First-principles data

B3 aluminum antimonide / GW (G0W0 from PBE) / theoretical bandgap 1.70 eV; vs measured: band gap = 1.6 eV (300 K)